MACE-MPA-0 (machine-learned potential) gives tetragonal PtNiPdFe (P4/mmm) a cell volume per atom of 13.8 A^3/atom.